DFT results

Ba2SnSe2S2 (P21/m) by r2SCAN+rVV10 -> elastic modulus c46 -2.7 GPa